dissociation step AlH(N(CH$_{3}$)$_{3}$)(ad) → AlH(ad) + N(CH$_{3}$)$_{3}$(ad) on the Al-terminated Al$_{3}$Ti(110) slab by harmonic transition-state theory on RPBE//rev-vdW-DF2 -> log10 of the forward rate constant in s⁻¹ (200 °C) 9.8, log10 of the forward rate constant in s⁻¹ (300 °C) 10.4, log10 of the forward rate constant in s⁻¹ (400 °C) 10.9, log10 of the backward rate constant in s⁻¹ (300 °C, per site at unit coverages) 9.7
TiO$_{2}$ (rutile phase, 8-f.u. supercell, 1 Ti replaced with Zr), epitaxial (110) film fully strained on a SnO$_{2}$ substrate, monoclinic Cm, parent rutile axes a ≤ b, monodomain, 0 K, strain held fixed by r2SCAN+rVV10 with PBEsol's Born charges and ε∞ (remark: this method missed its lab check; functionals give different space groups; for one orientation of the dopants; the cell is polar, so this may be a frozen ferroelectric's response; undoped rutile TiO2 comes out much too soft) -> permittivity between fields of ±1 MV/cm (normal to the film) 86.7, polarization induced by 1 MV/cm (normal to the film) 7.59 μC/cm², energy density stored at 1 MV/cm (normal to the film) 3.49 J/cm³
amorphous indium gallium zinc oxide (In:Ga:Zn = 1:1:2 in atomic ratio) with interstitial fluorine, fluoride site at q = -1, bond lengths F–Zn 2.00 and 2.39 Å, F–In 2.49 Å, E$_{F}$ at the CBM, relative to ½F$_{2}$ by HSE06 hybrid DFT (remark: a learned potential made the glass; not checked against measurements; one site in one model) -> formation energy (charge -1) -2.99 eV
Re(0001) with 3.8 F/nm² on the terrace, etch step *ReF + *F → ReF2(g) (the Re is an adatom, and takes F from the terrace), 1.05 nm² surface cell by r2SCAN+rVV10 (remark: not checked against measurements; the open-shell product is less sure) -> overall barrier (largest rise from any state to a later one, desorption included) 5.49 eV
dissociative ionization of gaseous AsH(NH$_{2}$) to AsH⁺ + NH$_{2}$ + 2e⁻ by electron impact by PBE0-D3(BJ)//ωB97X-D3(BJ) (remark: not checked against measurements) -> thermochemical threshold energy at 0 K 12.37 eV
amorphous In-Ga-Zn-O (In:Ga:Zn = 5:1:3), In atom (bonded to 5 O; to 6 O without the defect; 2.38 Å from the defect) at an O vacancy (charge 0; the missing O was bonded to 3 In; nearest metals In at 2.0 Å, Zn at 2.2 Å, In at 2.4 Å, In at 2.5 Å and In at 2.9 Å) by LAK on r2SCAN geometries (remark: such values missed their lab check, which had only other elements; a learned potential made the glass; the structure isn't a minimum in HSE06; it may ionize in a larger cell) -> quadrupole coupling C_Q of ¹¹⁵In 243 MHz
Ba-substituted polar orthorhombic HfO$_{2}$ with Ba on 3.12% of cation sites and 1.56% of the O sites vacant to compensate it, (111)-oriented film, ε = +2% (biaxial), one Hf$_{31}$BaO$_{63}$ special quasirandom structure, monodomain, x1 along the long cell axis, x3 along P referenced to fluorite by DFT (PBEsol) (remark: not checked against measurements) -> piezoelectric constant d33,f of a clamped film (along its normal) -1.50 pm/V
gas-phase dissociative ionization e⁻ + Ru(CO)2(CNMe) → Ru(CO)2⁺ + CNMe + 2 e⁻, CNMe: methyl isocyanide by PBE0-D3(BJ)//ωB97X-D3(BJ) (remark: not checked against measurements) -> thermochemical threshold energy at 0 K 9.41 eV
an O vacancy with added NH near the interface of amorphous Al2O3 on amorphous InGaZnO4, 0.4 Å into the amorphous Al2O3 from interface 2 by HSE06 hybrid DFT (remark: one site in one model; the passivant doesn't stay bonded at the defect; includes a wider rearrangement of the stack; an unsure charge correction; this method missed its lab check) -> transition level above valence band of amorphous InGaZnO4 (+4/+3) 1.46 eV, transition level above valence band of amorphous InGaZnO4 (+3/0) 1.83 eV
gas-phase dissociation Ga(EtCp) → Ga + EtCp by ωB97M-V//ωB97X-D3(BJ) (remark: not checked against measurements) -> bond dissociation energy at 0 K 3.51 eV
gas-phase dissociative electron attachment e⁻ + GaH3(PMe3) → GaH3⁻ + PMe3 by B2GP-PLYP-D3(BJ)//ωB97X-D3(BJ) (remark: not checked against measurements) -> thermochemical threshold energy at 0 K 0.85 eV
reaction cymene* + O* → cyclo[C(CH(CH3)2)CHCHC(CH2)CHCH]* + OH* on Ru(0001), cymene: p-cymene by optB88-vdW//rev-vdW-DF2 (remark: the same calculation in rev-vdW-DF2 missed its lab check) -> activation barrier from the separately adsorbed reactants 1.34 eV
gas-phase reaction Zr(iPr)Cl3 → ZrCl3 + iPr by CCSD(T)//PBE0-D3(BJ) (remark: not checked against measurements) -> bond dissociation enthalpy at 298 K 265.5 kJ/mol
W (space group Im-3m), step along [001] on the (110) surface, unreconstructed, one layer high, from the vicinal (210) surface with terraces 6.7 Å wide, for the W atom with 13 neighbours within 3.28 Å by DFT (PBEsol) -> outward displacement from the bulk site (normal to the vicinal surface) 0.02 Å, mean change in its bond lengths from the bulk -0.6 %, centre of its occupied d states (relative to the Fermi level) -3.04 eV
reaction CH3CH(CH3)NC(CH3)(O)NCH(CH3)CH3* → iPr-amd* + O* on Cu(111), iPr-amd: N,N'-diisopropylacetamidinate by r2SCAN+rVV10//rev-vdW-DF2 (remark: not checked against measurements) -> reaction energy (each species adsorbed separately) -1.41 eV
monoclinic ZrO$_{2}$ of space group P21/c doped with Al (6.25% of cation sites) and Y (6.25% of cation sites), compensated by vacancies on 3.12% of O sites, zero stress, one Zr$_{28}$Al$_{2}$Y$_{2}$O$_{62}$ special quasirandom structure (SQS) by r2SCAN+rVV10 (remark: not checked against measurements) -> Hill bulk modulus 166 GPa, Hill shear modulus 82 GPa